* WMg6O8 (Cmmm): DFT (r2SCAN) calculated band gap 0.73 eV
* ordered K2MgZr0.5Ti0.5Si2 (P-42m): DFT (r2SCAN) formation energy -0.20 eV/atom
* Pd2PtHgIn2 (Pmc21): DFT (r2SCAN) shear modulus 21 GPa, Young's modulus 59 GPa
* Pt4Mn6NiMg4Sr5O30 (C2/m): hybrid DFT (HSE06) calculated band gap 2.88 eV
* Ru2BaGe2 (I4/mmm), spin-orbit: if heavy: linear response in r²SCAN electron-phonon coupling λ in r2SCAN, with any correction for spin-orbit coupling 0.23
* InAlSi2O6 (I41/a): DFT (r2SCAN) density 3.19 g/cm³, energy above competing phases 41 meV/atom, cohesive energy 6.00 eV/atom
* TlGdTi2O6 (Cmc21): HSE06, on the structure from r²SCAN electronic permittivity 5.18
* (01-13) Mg8ScN2 surface (P-3m1): DFT (r2SCAN) surface energy 0.85 J/m2
* Be4Ba3Si4B4O21 (Pmn21): r²SCAN, harmonic lowest optical phonon at Γ (negative if imaginary) by r2SCAN 39 cm⁻¹, highest phonon at Γ without the LO shift by r2SCAN 1408 cm⁻¹, lowest phonon among the waves that double the cell (negative if imaginary) by r2SCAN 21 cm⁻¹, most imaginary phonon (negative, or 0 if there is none) by r2SCAN 0 cm⁻¹, top of the phonon spectrum by r2SCAN 1409 cm⁻¹, mean phonon frequency by r2SCAN 557 cm⁻¹
* W3O8 (P21): r²SCAN+U largest atomic moment 0.84 μB, magnetisation 0.00 T, lead of parallel spins over the best other order -11 meV per magnetic atom
* W6O15N (Pm): DFT (r2SCAN) volume 13.4 Å³/atom
* HgAlSbTe (Pmm2): DFT (r2SCAN) density 6.14 g/cm³, energy above competing phases 55 meV/atom, cohesive energy 2.43 eV/atom
* InZn2AuSb8 (P21): hybrid DFT (HSE06) calculated band gap 0.54 eV
* TaHgBa2O6 (Fm-3m): r²SCAN+rVV10 calculated band gap 0.00 eV
* CaBi2O4 (C2/m): DFT (r2SCAN) volume 17.5 Å³/atom
* InNb4Zr2 (I4/mmm): anisotropic Eliashberg theory in r²SCAN superconducting temperature by anisotropic Eliashberg theory in r2SCAN 12.8 K
* Sc7B10S2 (P-6m2): DFT (r2SCAN) states at Fermi level 0.35 per eV per atom
* BiSr8Sb3Se2 (C2): r²SCAN+rVV10 net magnetic moment 0.00 μB/atom
* V3Zn2Ca3O12 (I41/acd): r²SCAN+U density 4.11 g/cm³, energy above competing phases -1 meV/atom
* (1-11) ordered CaPbZr0.5Ti1.5O6 surface (P1): DFT (r2SCAN) surface energy 1.03 J/m2
* Al9O12(NO2)F2 (P1): r²SCAN+rVV10 volume 9.3 Å³/atom
* Li2RuSi3 (P63/mmc), (11-20) surface: DFT (r2SCAN) work function 4.12 eV
* CeBa3Se7 (Imm2): r²SCAN+rVV10 shear modulus 20 GPa, Young's modulus 52 GPa
* TiAlYBaO6 (Cm): DFT (r2SCAN) electronic permittivity by r2SCAN 4.74